Computed values

[rev-vdW-DF2] SiH3N(CH3)2 adsorbed on the ScSi (010) face terminated by scandium and silicon (c axis shortest, b axis longest) (remark: some starts fell apart, so it may be short-lived): longest Si-H bond length within the adsorbate = 1.62 Å